First-principles data

formula, space group, case, functional, total magnetization of the cell [Bohr magnetons], maximum atom-resolved spin moment [Bohr magnetons]
beta-LiVPO5, -, "point defect Zn(Li), substitution level 1/4", r²SCAN, 5, 1.304
YBiO3, C2/c, "point defect Sn(Bi), substitution level 1/8", r²SCAN+D3(BJ), 1, 0.142